According to r2SCAN meta-GGA, SrRhCu in Imma, #74 has an average formation energy E$_f$ for a vacancy set of 0.94 eV.

At the r2SCAN meta-GGA level, Sc$_2$FeAl$_4$Si$_2$ in I4/mmm, #139 shows an average formation energy E$_f$ for a vacancy set of 1.80 eV.

At the r2SCAN meta-GGA level, Fe$_5$Ni in Cmmm, #65 shows an average formation energy E$_f$ for a vacancy set of 1.83 eV.

According to r2SCAN meta-GGA, Tm$_3$Y$_2$Pt$_4$ in P2$_1$/c, #14 has an average formation energy E$_f$ for a vacancy set of 1.44 eV.

At the r2SCAN meta-GGA level, Sc3Fe8Al in R3m shows an average formation energy E$_f$ for a vacancy set of 2.09 eV.

At the r2SCAN meta-GGA level, La3Cu9Al2 in Immm shows an average formation energy E$_f$ for a vacancy set of 0.87 eV.

According to r2SCAN meta-GGA, B2 FeCo in Pm-3m, #221 has an average formation energy E$_f$ for a vacancy set of 2.02 eV.

According to r2SCAN meta-GGA, Ba$_2$Ga$_3$Sn in Fmmm, #69 has an average formation energy E$_f$ for a vacancy set of 1.72 eV.

According to r2SCAN meta-GGA, Al9 Er1 Ni3 in R32, #155 has an average formation energy E$_f$ for a vacancy set of 1.94 eV.

At the r2SCAN meta-GGA level, Fe$_3$GaSi$_2$ in P4/mmm, #123 shows an average formation energy E$_f$ for a vacancy set of 0.80 eV.

According to r2SCAN meta-GGA, Pd$_5$TlSi in P4/mmm, #123 has an average formation energy E$_f$ for a vacancy set of 0.97 eV.

According to r2SCAN meta-GGA, PuGe$_3$ in Pm-3m, #221 has an average formation energy E$_f$ for a vacancy set of 0.64 eV.

According to r2SCAN meta-GGA, YOs$_2$Si$_2$ in I4/mmm, #139 has an average formation energy E$_f$ for a vacancy set of 2.85 eV.

According to r2SCAN meta-GGA, Ba$_4$GaGe$_3$ in Pmm2, #25 has an average formation energy E$_f$ for a vacancy set of 1.14 eV.

According to r²SCAN+rVV10, Zr$_2$RhCu in P2$_1$/m, #11 has an average formation energy E$_f$ for a vacancy set of 1.93 eV.

According to r2SCAN meta-GGA, FeCo$_4$Ni$_7$ in P4/mmm, #123 has an average formation energy E$_f$ for a vacancy set of 1.59 eV.

At the r2SCAN meta-GGA level, Zr$_2$RuGa$_3$ in P6$_3$/mmc, #194 shows an average formation energy E$_f$ for a vacancy set of 1.63 eV.

At the r2SCAN meta-GGA level, hcp Gd in P63/mmc shows an average formation energy E$_f$ for a vacancy set of 2.02 eV.

According to r2SCAN meta-GGA, Sc2TcSi2 in P4/mbm has an average formation energy E$_f$ for a vacancy set of 2.76 eV.

According to r2SCAN meta-GGA, NbMnGe in P-62m, #189 has an average formation energy E$_f$ for a vacancy set of 1.56 eV.

At the r2SCAN meta-GGA level, Ho$_2$NiSi$_3$ in Fmmm, #69 shows an average formation energy E$_f$ for a vacancy set of 2.32 eV.

According to r2SCAN meta-GGA, HfNi$_6$Ge$_4$ in P-6m2, #187 has an average formation energy E$_f$ for a vacancy set of 0.89 eV.

According to r2SCAN meta-GGA, Tb2Co2Ni15 in R-3m has an average formation energy E$_f$ for a vacancy set of 1.49 eV.

At the r2SCAN meta-GGA level, YNiGe$_3$ in Cmmm, #65 shows an average formation energy E$_f$ for a vacancy set of 1.32 eV.